* ScPt$_5$P (No. 123): rMS-RPBEl DOS near E$_F$ (about ±0.2 eV) 0.195 states/eV per atom
* MoW2Al6 (C222), at 6 GPa: r2SCAN DOS near E$_F$ (about ±0.2 eV) 0.640 states/eV per atom
* FeIr$_8$ (No. 139), (001)-plane biaxial strain: +2%: PBEsol DOS near E$_F$ (about ±0.2 eV) 0.971 states/eV per atom, spin polarisation in the vicinity of the Fermi level 11.99 %, highest spin magnetic moment among all atomic sites 2.256 μB, strain-induced change in total energy 20.13 meV per atom, mean in-plane normal stress in the tension-positive convention 11.24 GPa
* HfTaSnS$_6$ (No. 156): rev-vdW-DF2 DOS near E$_F$ (about ±0.2 eV) 0.268 states/eV per atom
* Ru$_5$RhPt$_2$ (No. 156), uniaxial strain ε = +1.5% along [11$\bar{2}$0]: mBEEF DOS near E$_F$ (about ±0.2 eV) 1.003 states/eV per atom
* PtPd6Ag (P4/mmm): r2SCAN DOS near E$_F$ (about ±0.2 eV) 1.685 states/eV per atom
* CoWP$_2$ (No. 194): LDA DOS near E$_F$ (about ±0.2 eV) 0.461 states/eV per atom
* cubic AuHf$_{3}$N (Pm$\bar{3}$m): HSE06 DOS near E$_F$ (about ±0.2 eV) 0.353 states/eV per atom
* W (Im-3m): r2SCAN DOS near E$_F$ (about ±0.2 eV) 0.394 states/eV per atom, avg. Fermi velocity v$_F$ 8.470 10⁵ m/s
* PdSnBiSb (No. 6), at the lattice parameters of NiSnBiSb: HSE06 DOS near E$_F$ (about ±0.2 eV) 0.380 states/eV per atom
* CdI2-type VTe$_2$, [0001] axis strained by +1%, remaining dimensions unchanged: rev-vdW-DF2 DOS near E$_F$ (about ±0.2 eV) 0.739 states/eV per atom, avg. Fermi velocity v$_F$ 2.818 10⁵ m/s, spin polarisation in the vicinity of the Fermi level 7.29 %, highest spin magnetic moment among all atomic sites 0.807 μB, E$_{MCA}$/V (easy axis positive) -1.340 MJ/m³, μ$_{orb}$ of the most magnetic element -0.011 μB
* MgHfPtZn (P42/mmc), +3.6% biaxial strain in the (001) plane, other dimensions held: PBEsol DOS near E$_F$ (about ±0.2 eV) 0.481 states/eV per atom, strain-induced change in total energy 35.06 meV per atom, mean in-plane normal stress in the tension-positive convention 8.476 GPa
* MgY$_2$Ag (No. 38): HSE06 DOS near E$_F$ (about ±0.2 eV) 1.029 states/eV per atom, avg. Fermi velocity v$_F$ 3.536 10⁵ m/s
* Au$_4$Ag$_2$Cd$_3$ (No. 12): r2SCAN (remark: doubtful) DOS near E$_F$ (about ±0.2 eV) 0.267 states/eV per atom
* TiCu$_3$ (No. 225): rSCAN DOS near E$_F$ (about ±0.2 eV) 0.725 states/eV per atom, avg. Fermi velocity v$_F$ 3.442 10⁵ m/s
* TiV$_2$CrN$_4$ (No. 65): MS-B86bl DOS near E$_F$ (about ±0.2 eV) 0.659 states/eV per atom, spin polarisation in the vicinity of the Fermi level 43.69 %, highest spin magnetic moment among all atomic sites 2.497 μB
* YNi2Zn (Pmma): LDA DOS near E$_F$ (about ±0.2 eV) 0.706 states/eV per atom
* Sc2CoGa (P4/mmm): r2SCAN+SOC DOS near E$_F$ (about ±0.2 eV) 0.450 states/eV per atom, highest spin magnetic moment among all atomic sites 1.481 μB, maximum absolute local orbital moment 0.045 μB
* Ag$_4$InGa$_5$ (No. 8): SOGGA DOS near E$_F$ (about ±0.2 eV) 0.325 states/eV per atom
* Mg4In3Ga (P4/mmm): TPSS DOS near E$_F$ (about ±0.2 eV) 0.365 states/eV per atom
* CuAlOSe (No. 129): HSE06 DOS near E$_F$ (about ±0.2 eV) 0.104 states/eV per atom
* AgF$_2$ (No. 64), (010)-plane biaxial strain: +1%: r2SCAN+D3(BJ) DOS near E$_F$ (about ±0.2 eV) 0.530 states/eV per atom, strain-induced change in total energy 1.126 meV per atom, mean in-plane normal stress in the tension-positive convention 1.443 GPa
* V$_5$Cu (No. 123), at the lattice parameters of Nb$_5$Cu: PBEsol DOS near E$_F$ (about ±0.2 eV) 1.602 states/eV per atom
* CaRhFeAsP (No. 44), [010]–[001] shear strain: +0.75%: r2SCAN DOS near E$_F$ (about ±0.2 eV) 0.409 states/eV per atom, strain-induced change in total energy 0.100 meV per atom, tangential stress 0.250 GPa